PBEsol+DMFT predicts that Ba2NiPtO6 in P3m1, #156 has a largest local d moment surviving at long times in the paramagnet of 0.000 μ_B and a maximum equal-time d-shell moment of 1.189 μ_B.